Calculated properties

crystal  system  method  remark  energy of the dissociated state (two OH groups) relative to the molecular state [eV]
one added water molecule, intact or split into two hydroxyls, in amorphous Ga-Zn oxide (Ga:Zn = 1:2)  at a site beside a void where it rests at charge 0 as two hydroxyls, with O bonded to Ga at 1.86 Å, Ga at 1.88 Å, and O bonded to Zn at 2.01 Å, Zn at 2.06 Å, Zn at 2.07 Å  HISS  a learned potential made the glass; not checked against measurements, and a related check on crystals missed; one site in one model; includes a lasting rearrangement of the glass  -0.48